{"formula": "cubic quadruple perovskite PbMn7O12", "xc": "PBE+U", "total magnetic moment per atom [μB per atom]": 1.35}